With LC-ωPBE, we obtain for a dangling bond of Si3≡C• type near the SiO2 interface with both polar faces of 4H-SiC (model 4) (0.8 Å into the 4H-SiC from interface 2, the C face, (000-1), of 4H-SiC against SiO2, total charge 0, reaction: C• + H2 → C-H + H) (remark: one path at one site in one model; the same calculation in HSE06 missed its lab check) an IS energy referenced to the separated reactants, neutral dangling bond and gas-phase H2 of 0.25 eV, a TS energy referenced to the separated reactants, neutral dangling bond and gas-phase H2 of 0.72 eV, a FS energy referenced to the separated reactants, neutral dangling bond and gas-phase H2 of 0.19 eV and an E(separated products) − E(separated reactants) of 0.01 eV. Calculations on an N dangling bond (backed by three Ga) near the interface of Si3N4 on the polar faces of GaN (1.0 Å into the GaN from interface 2, the N face, (000-1), of GaN against Si3N4, total charge 0, reaction: among the atoms of N• + H2, a step that breaks N-Si and forms N-H and Si-N) with LC-ωPBE (remark: one path at one site in one model; the dangling bond's spin starts on another atom; not checked against measurements) yield an IS energy referenced to the separated reactants, neutral dangling bond and gas-phase H2 of -0.41 eV and an E(separated products) − E(separated reactants) of 0.08 eV. With r²SCAN+rVV10, we obtain for a Si dangling bond (backed by three O) near the interface of SiO2 on Si0.75Ge0.25(110) strained to Si (4.3 Å into the amorphous SiO2 from interface 2, total charge 0, reaction: Si• + H2 → Si-H + H) (remark: one path at one site in one model; the reactants have a lower arrangement; the same calculation in HSE06 missed its lab check) an IS energy referenced to the separated reactants, neutral dangling bond and gas-phase H2 of 0.22 eV. With HSE06 hybrid DFT, we obtain for a Si dangling bond (backed by three Si, a model of the Pb1 centre) near the interface of SiO2 layer on Si(001) (model no. 3) (1.0 Å into the Si from interface 1, total charge 0, reaction: Si• + H2 → Si-H + H) (remark: one path at one site in one model; this method missed its lab check) an IS energy referenced to the separated reactants, neutral dangling bond and gas-phase H2 of 0.17 eV, a TS energy referenced to the separated reactants, neutral dangling bond and gas-phase H2 of 1.39 eV, a FS energy referenced to the separated reactants, neutral dangling bond and gas-phase H2 of 1.24 eV and an E(separated products) − E(separated reactants) of 1.22 eV. Calculations on a Ge dangling bond (backed by three O) near the interface of nitrided GeO2 on Ge(001) (5.1 Å into the amorphous GeO2 from interface 1, total charge 0, reaction: Ge• + H2 → Ge-H + H) with RPBE (remark: one path at one site in one model; not checked against measurements) yield an IS energy referenced to the separated reactants, neutral dangling bond and gas-phase H2 of 0.36 eV and an E(separated products) − E(separated reactants) of 1.31 eV. With HSE06 hybrid DFT, we obtain for an N dangling bond (backed by three Ga) near the interface of SiO2 on GaN(1-100) (0.8 Å into the GaN from interface 1, total charge 0, reaction: N• + H2 → N-H + H) (remark: one path at one site in one model; not checked against measurements) an IS energy referenced to the separated reactants, neutral dangling bond and gas-phase H2 of 0.28 eV, a TS energy referenced to the separated reactants, neutral dangling bond and gas-phase H2 of 0.35 eV and an E(separated products) − E(separated reactants) of -0.45 eV.